{"compound": "Ho3Pt", "space_group": "Pnma", "method": "r2SCAN meta-GGA", "volume [A^3/atom]": 26.8}